{"compound": "4H-SiC", "space_group": "P63mc", "system": "Ga on Si's site next to a vacancy of C, 4H polytype, charge 0, spin 1/2, on the hexagonal site of Si and the quasi-cubic site of C, about Cs symmetry, nucleus: Si with 3 C at 1.87 to 1.91 Å, 3.19 Å from the atom with the most spin, mean of 2 alike", "method": "DD-PBE0 on HSE06 geometries", "atomic spin population (Voronoi partitioning) [electrons]": 0.103}
{"compound": "the gas-phase ligand exchange RuF5 + SiH2I2 → RuF4I + SiH2FI", "method": "PBE0-D3(BJ)//ωB97X-D3(BJ)", "remark": "not checked against measurements", "enthalpy of reaction at 298 K [kJ/mol]": -162.8}
{"compound": "α-MoO3(010) following HBr adsorption on the bare surface to θ = 10.8 nm⁻²", "system": "1.29 nm² slab cell", "method": "r2SCAN+rVV10", "remark": "a rebuilt layer, which a real surface needn't reach; the slab may be too thin", "back-bond scission count per cell": 9}
{"compound": "H abstraction from CH3CH(CH3)OH* forming CH3CH(CH2)OH* and H* on Ru(0001) functionalized with 2.5 acac per nm²", "system": "1.59 nm² cell, acac: acetylacetonate", "method": "optB88-vdW//rev-vdW-DF2", "remark": "the same calculation in rev-vdW-DF2 missed its lab check on clean surfaces' barriers", "forward activation barrier from the adsorbed reactant [eV]": 0.98}
{"compound": "c-boron nitride", "system": "carbon–carbon defect pair (CN–CB), ground-state configuration in each charge state", "method": "r²SCAN", "remark": "one charge would lose its carrier to a band; not checked against measurements", "E(+/0) - E_VBM [eV]": -0.25, "pressure coefficient of the (+1/0) charge transition level with respect to the valence band edge [meV/GPa]": -2, "d[E_C − ε(+1/0)]/dP [meV/GPa]": 5}
{"compound": "P42/nmc-phase HfO2 with 3.12% Sr cation substitution, charge-compensated by vacancies on 1.56% of O sites, plus uncompensated vacancies on another 1.56% of O sites", "system": "stress-free, Hf31SrO62 SQS supercell, one configuration", "method": "r²SCAN", "remark": "the same calculation in r2SCAN+rVV10 missed its lab check; the tetragonal cell is distorted, and is tetragonal only on average", "mean static dielectric constant at fixed strain": 29.2, "ε_min^S (static, smallest principal value)": 21.6, "median principal value of the static relative permittivity tensor, constant strain": 31.9, "largest principal static ε_r at constant strain": 34.0}
{"compound": "crystalline Fe3(CO)9Te2", "system": "molecular solid, P-1, 2 f.u. per primitive cell", "method": "rev-vdW-DF2", "remark": "this method missed its lab check on differences between like compounds; probably too high, as the crystal has no thermal expansion or disorder", "entropy of sublimation at 298 K and 1 bar [J/(mol K)]": 246}
{"compound": "otherwise hydrogen-terminated Ge(110) surface", "system": "reaction CH3* + H* → CH4(g) (recombinative desorption) at two top atoms that face each other across a trough (Ge-CH3 and Ge-H), in-plane supercell area 1.36 nm²", "method": "transition-state theory on RPBE//r2SCAN+rVV10", "remark": "r2SCAN+rVV10 missed its lab check on barriers; a state with two lone dangling bonds may have a lower, spin-polarized form", "log k (base 10, s⁻¹) relative to the beginning of the reaction pathway, T = 300 °C": -4.3, "log k (base 10, s⁻¹) relative to the beginning of the reaction pathway, T = 400 °C": -1.7, "log k (base 10, s⁻¹) relative to the beginning of the reaction pathway, T = 500 °C": 0.2}
{"compound": "elementary step CF3CHO* + * → CF3CO* + H* on Ir(100)", "method": "RPBE//rev-vdW-DF2", "remark": "not checked against measurements", "ΔE of reaction with adsorbates at infinite separation [eV]": -0.84}
{"compound": "MgF2(110)", "system": "ligand transfer F* + SiCl4 → Cl* + SiFCl3, which hands Cl to a top Mg atom (originally bonded to 5 F), 1.58 nm² cell", "method": "HSE06-D3(BJ)//r2SCAN+rVV10", "remark": "r2SCAN+rVV10 missed its lab check on barriers; a more strongly bound state lies off this path", "overall barrier including desorption (largest rise from any state to a later one) [eV]": 0.71}
{"compound": "fluorinated β-Ga2O3(010), with 11.6 F per nm²", "system": "ligand transfer F* + CCl4 → Cl* + CFCl3, which hands Cl to a top Ga atom (originally bonded to 3 F and 2 O), 1.37 nm² cell", "method": "rev-vdW-DF2//r2SCAN+rVV10", "remark": "not checked against measurements; the surface is metastable, as it has a lower form", "ΔE_min of the bound states found relative to the separated reactants [eV]": -0.94}
{"compound": "Co(CO)3(NO)/CoAl(110) adsorption system (Al/Co-terminated, 14.3 Al/nm² preadsorbed)", "system": "slab cell with a surface area of 0.91 nm²", "method": "RPBE//rev-vdW-DF2", "remark": "the same calculation in rev-vdW-DF2 missed its lab check on clean surfaces; the surface itself rearranges; the layer rearranges into a lower form than its reference; an adsorbed state may be short-lived", "ΔE_ads (negative for stable adsorption) [eV]": -1.43, "coverage-induced change in adsorption energy from the clean surface (positive if weaker) [eV]": -0.33}
{"compound": "the reaction cyclo[C(CHCH2)CCCHCH]* → cyclo[C(CHCH)CCCHCH]* + H* on Al-terminated NiAl(100)", "method": "harmonic transition-state theory on rev-vdW-DF2", "remark": "this method missed its lab check on barriers", "log10 of the forward rate constant in s⁻¹ at 200 °C": 6.9, "log10 of the forward rate constant in s⁻¹ at 300 °C": 8.1, "log10 of the forward rate constant in s⁻¹ at 400 °C": 8.9, "common logarithm of the rate constant of the back reaction in s⁻¹ per site, at 300 °C and unit coverages": 5.0}
{"compound": "fluorinated (111)-oriented slab of bixbyite In2O3 with 3.4 × 10¹⁴ fluorine atoms per cm²", "system": "ligand transfer F* + Ga(NMe2)3 → NMe2* + GaF(NMe2)2, which hands NMe2 to a top In atom (originally bonded to 3 O and 3 F), 1.78 nm² slab cell", "method": "ωB97M-V//r2SCAN+rVV10", "remark": "not checked against measurements", "energy of the separated products relative to the separated reactants, in the most stable surface configuration found [eV]": 0.05}
{"compound": "amorphous Ga-Zn oxide (Ga:Zn = 1:2)", "system": "Zn atom (bonded to 4 O; 3.60 Å from the defect) at an O vacancy with one H 3.9 Å away (charge -1; as H on metal; the missing O was bonded to 1 Ga and 3 Zn; the metals nearest to the vacant site are Zn at 1.5 Å, Zn at 1.6 Å, Zn at 1.8 Å, Zn at 2.0 Å and Zn at 3.3 Å)", "method": "r²SCAN", "remark": "such values missed their lab check; a learned potential made the glass; metals trap two of the electrons, and in HSE06 such forms are almost never as stable as charge +1", "⁶⁷Zn NMR quadrupolar coupling parameter C_Q [MHz]": -22.0, "EFG tensor asymmetry": 0.64}
{"compound": "orthorhombic antipolar Hf0.25Zr0.75O2 (space group No. 61, Pbca) containing silicon on 3.12% of its cation sites", "system": "stress-free, Zr24Hf7SiO64 SQS supercell, one configuration", "method": "r²SCAN", "remark": "not checked against measurements", "energy above the polar orthorhombic phase (Pca2_1) [meV per formula unit]": 4.3}
{"compound": "HfO2(-111) (monoclinic, hydroxylated, 2.3 terminal OH nm⁻² + 2.3 bridging OH nm⁻²)", "system": "Cl atom (in Cl4W; bonded to W, and to Hf of the surface; Cl-W 2.44 Å, Cl-surface Hf 2.73 Å; one of 2 alike) of the adsorbed product of the step O-H* + WCl5 → O-WCl4* + HCl, adsorbed at a surface density of 0.76 × 10¹⁴ per cm²", "method": "r2SCAN ΔSCF on r2SCAN+rVV10 geometries", "remark": "not checked against measurements; the product may have lower forms", "Cl 2p3/2 core-level shift (CLS) from the line of Cl bound to H in gas-phase HCl [eV]": -3.43, "ΔBE_initial(Cl 2p3/2) vs. Cl bonded to H in HCl(g) [eV]": -0.54, "final-state contribution to the Cl 2p3/2 core-level shift relative to Cl bonded to H in gas-phase HCl [eV]": -2.89}
{"compound": "Mo–(CH3)3CN bond scission step Mo((CH3)3CN)2(N(CH3)2)2* → Mo((CH3)3CN)(N(CH3)2)2* + (CH3)3CN* on an Mo(321) surface carrying 5.4 Si atoms nm⁻²", "system": "slab cell with a surface area of 1.67 nm²", "method": "harmonic transition-state theory on RPBE//rev-vdW-DF2", "remark": "may be too fast, as any rise to the separated fragments isn't counted", "log10 of the reactive sticking probability at 300 °C": -27.0}
{"compound": "reaction NbH3Cp2* → NbH2Cp2* + H* on Si-terminated NbSi2(10-12) precovered with 4.9 I per nm²", "system": "slab cell with a surface area of 2.05 nm²", "method": "r2SCAN+rVV10//rev-vdW-DF2", "remark": "the same calculation in rev-vdW-DF2 missed its lab check on clean surfaces' barriers; the surface itself rearranges; it binds differently on the clean surface", "difference in gas-referenced transition-state energy between the covered and clean surfaces (covered − clean) [eV]": 1.00}
{"compound": "TiF4 adsorbed on Al-terminated γ-TiAl(110) precovered with 17.5 Al per nm²", "system": "slab cell with a surface area of 1.37 nm²", "method": "r2SCAN+rVV10//rev-vdW-DF2", "remark": "the same calculation in rev-vdW-DF2 missed its lab check on clean surfaces; the slab's lower magnetic state isn't used", "ΔE_ads (negative for stable adsorption) [eV]": -2.09, "coverage-induced change in adsorption energy from the clean surface (positive if weaker) [eV]": 0.81}
{"compound": "SiH2I2 on Si-terminated Mo3Si(110) with 8.9 preadsorbed Si atoms per nm²", "system": "slab cell with a surface area of 1.35 nm²", "method": "optB88-vdW//rev-vdW-DF2", "remark": "the same calculation in rev-vdW-DF2 missed its lab check on clean surfaces; an adsorbed state may be short-lived; it may split as it lands; it binds differently on the clean surface", "coverage-induced change in adsorption energy from the clean surface (positive if weaker) [eV]": 0.99}
{"compound": "3C-SiC (F-43m) with Se on 6.25% of the C sites (3.0×10²¹ cm⁻³)", "system": "periodic array of neutral dopants, at the undoped r2SCAN lattice, no spin-orbit coupling", "method": "TASK on r2SCAN geometries", "remark": "the same calculation in HSE06 missed its lab check; the Fermi level is uncertain", "height of the Fermi level above the valence band top [eV]": 2.917}
{"compound": "otherwise H-covered Si(110)", "system": "band of the bend of SiH bonded to Ge and two Si (2 modes per cell) beside the reacting site before the step SiHCl3(g) → SiHCl2* + Cl* (at two bonded surface atoms (bare Ge and bare Ge)), 1.3 nm² cell", "method": "rev-vdW-DF2", "mean harmonic wavenumber weighted by IR intensity [cm-1]": 594}
{"compound": "bilayer of PtSSe (Se-Pt-S from the bottom) on H-MoTe2 in AbA CbA stacking", "system": "site letters run upward, cations lowercase and anions uppercase, layers constrained to equal in-plane lattice constants", "method": "HSE06 on r2SCAN+rVV10 geometries", "remark": "not checked against measurements", "valence band maximum at the K point with respect to the top-surface vacuum level [eV]": -6.124, "layer-projected weight of the valence band maximum (VBM) on layer 1 from the bottom [%]": 99, "layer-projected weight of the valence band maximum (VBM) on layer 2 from the bottom [%]": 1, "vacuum-aligned CBM at K (top-side vacuum reference) [eV]": -4.711, "CBM weight on layer 1 from the bottom [%]": 100, "CBM weight on layer 2 from the bottom [%]": 0.00}
{"compound": "hydroxylated α-cristobalite SiO2(101) (single silanols, 4.9 OH/nm²)", "system": "reaction O-H* + Ti(NEtMe)4 → O-Ti(NEtMe)3* + HNEtMe (first ligand exchange), A_cell = 1.63 nm²", "method": "r2SCAN+rVV10", "remark": "the saddle covers only a later part of the step; so low a frequency is only rough", "lower bound on the magnitude of the TS imaginary frequency [cm-1]": 55}
{"compound": "amorphous Ga-Zn mixed oxide with a molar Ga-to-Zn ratio of 5:1", "system": "O atom (bonded to 2 Ga and 1 Zn at 1.83 to 2.11 Å), quenched, defect-free, sample ID 3", "method": "r2SCAN with semicore states", "remark": "such values missed their lab check; a learned potential made the glass", "electric quadrupole coupling constant C_Q of the O-17 nucleus [MHz]": 4.70}
{"compound": "beta-trisilicon tetranitride", "system": "titanium–carbon defect pair (TiSi–CSi), M_tot = 0 μ_B at q = 0, M_tot = 1 μ_B at q = -1, metastable state at q = -1", "method": "r2SCAN + one-dimensional multiphonon theory with HSE06 coupling", "remark": "such values missed their lab check badly, and real capture can be far faster", "direct multiphonon-emission cross section for conduction-band electron capture at 300 K, q = 0 [cm²]": 8.3e-18}
{"compound": "amorphous In-Ga oxide (In:Ga = 1:2)", "system": "In atom (bonded to 6 O; to 5 O without the defect; 2.45 Å from the defect) at interstitial H (charge +1; as a hydroxyl; nearest metals Ga at 2.3 Å, Ga at 2.4 Å, In at 2.5 Å, Ga at 3.0 Å and In at 3.0 Å)", "method": "LAK on r2SCAN geometries", "remark": "such values missed their lab check, which had only other elements; a learned potential made the glass", "¹¹⁵In C_Q [MHz]": -205}
{"compound": "SiHCH3 on the mixed silicon/titanium-terminated Ti5Si3 (0001) surface", "method": "RPBE//rev-vdW-DF2", "remark": "the same calculation in rev-vdW-DF2 missed its lab check; the program warned about an electronic state", "formation energy referenced to gas-phase CH4, SiH4 and H2 [eV]": -0.31}
{"compound": "clean Co(0001)", "system": "surface Co atom (bonded to 9 Co, and to C of the adsorbate; 0.1 Å above the adsorbate-free surface's top heavy atom) beside intact adsorbed Pt(MeCp)Me3, adsorbed at a surface density of 1.19 × 10¹⁴ per cm²", "method": "r2SCAN ΔSCF on r2SCAN+rVV10 geometries", "remark": "its lab check passed, but had no case like this; its calibration, in a metal, may not carry over; at best metastable, as a reacted form is lower; about the mean of a spin-split line", "Co 2p3/2 core-level binding energy relative to E_F (calibrated against one experimental peak) [eV]": 778.32}
{"compound": "clean Cu2O(111) surface", "system": "O atom (bonded to C; one of 5 alike) of intact adsorbed Mo(CO)6, adsorbed at a surface density of 0.81 × 10¹⁴ per cm²", "method": "r2SCAN on r2SCAN+rVV10 geometries", "remark": "another termination may be more stable; the surface is metastable, as it has a lower form; partly dissociated, with a bond stretched by over 18%; includes a rearrangement of the slab; a bond of the surface opens", "Q_Bader of O (ground state) [e]": -1.14, "range of initial-state O 1s core-level shifts among like atoms (max − min) [eV]": 0.44}
{"compound": "gaseous Co(CO)(thf)", "system": "name: carbonyl(tetrahydrofuran)cobalt", "method": "ωB97M-V//ωB97X-D3(BJ)", "remark": "not checked against measurements; the ion is at best metastable; spin-contaminated", "adiabatic electron affinity (anion is a weakly bound complex of fragments) [eV]": -0.37}